First-principles data

## Rh8Co [I4/mmm], (110) face, 11.3 Å film
DFT-PBEsol results
remark: not the ground state
E_vac − E_F: 5.2 eV

## SrMg2H6 [P-31m]
DFT-PBEsol results
remark: doubtful
reciprocal of the direction-averaged inverse hole effective mass: 0.854 m0

## Al3N2P [Cm], neutral P vacancy (site 1 of 2), 36-atom cell
DFT-HSE06 results
computed max. energy gap near E_F: 0.654 eV
computed HOMO-LUMO gap: 0.654 eV
total spin magnetic moment of the cell: 1 μ_B
maximum site-projected spin moment: 0.061 μ_B

## fluorite-type PtSn2
revTPSS results
N(E) within ~0.4 eV of E_F: 0.370 states/eV per atom

## Cs2PtI2Br2 [Pmm2]
DFT-PBEsol results
ε(0): 6

## IGZO [R3m], Pt at the In position, 1 in 4
AK13 results
total spin magnetic moment of the cell: 0.970 μ_B
maximum site-projected spin moment: 0.625 μ_B

## RbTlS [P3m1], I at the S position, 1 in 9
r2SCAN+rVV10 results
remark: doubtful
substitutional energy: 0.5 eV

## Al4NPAs2 [Pmm2], neutral As-on-Al antisite defect (next to 1 N), 32-atom cell, from the pure elements
DFT-HSE06 results
remark: doubtful: it includes the strain energy of another functional's geometry
E_f: 2.7 eV

## Ga2Sn2Bi [I4/mmm], neutral Bi monovacancy, 25-atom cell
DFT (LDA) results
N(E) within ~0.4 eV of E_F: 0.499 states/eV per atom

## Cs3TlK4S4 [Pm]
DFT-r2SCAN results
mass density: 3.604 g/cm3
nearest-neighbor distance averaged over all atoms: 3.129 Å
lattice constant a: 8.132 Å
b-axis lattice constant: 5.239 Å
lattice constant c: 9.616 Å
conventional-cell β: 93.09 degrees

## Ba2IrO4 [I4/mmm]
DFT-HSE06 results
N(E) within ~0.4 eV of E_F: 0.378 states/eV per atom

## cadmium sulfide [P42/mnm], (101) face, 10.7 Å film
BEEF-vdW results
ionization potential: 6.2 eV
lab value: CdS (P63mc): ionisation energy = 7.21 eV

## RhSb, film with its surfaces parallel to the (001) planes, about 10 Å thick, with Bi for the outermost Sb
HISS results
remark: doubtful
E_vac − E_F: 4.5 eV

## TaCo5Al4 [P4/mmm], (101) face, 8.2 Å film
optB86b-vdW results
remark: doubtful: it includes the strain energy of another functional's geometry
surface energy per unit area: 3.2 J/m²

## Ba4PtP [C2/c], (001) face, 12.7 Å film
vdW-DF3-opt2 results
N(E) within ~0.2 eV of E_F: 0.968 states/eV per atom

## Hf3ZrRu4Co16 [P-43m]
PET-OMat-S (machine-learned potential) results
formation energy per atom: -0.2 eV atom⁻¹